Calculated properties

Ga2BaGeTe6 [P1]
functional: r²SCAN+rVV10
computed band-gap energy: 1.17 eV

AuK3Se2 [R-3c]
functional: HSE06
computed band-gap energy: 3.01 eV

gamma-Nb4N3
functional: r2SCAN
mass density: 8.25 g/cm3
energy above the convex hull of competing phases: 80 meV atom⁻¹
cohesive energy (E_coh): 6.86 eV/atom
DOS at EF: 0.35 per eV per atom
measured: NbN0.75 (alloy, tetragonal, I4/mmm): density = 8.32 g/cm³ (300 K, 42.9 at.% N)

NOCl2 [P21]
functional: PBE+D3
volume per atom: 23.1 Å^3/atom